Simulation summary

Co6 Fe2 Ni1 Si3 (P3̄m1, trigonal) by PET-OMat-S (machine-learned potential) => heat of formation -0.4 eV/atom
La1 O8 Si2 Ta1 (I4̄m2, tetragonal) by GGA-PBE (remark: doubtful: it includes the strain energy of another functional's geometry) => heat of formation -2.8 eV/atom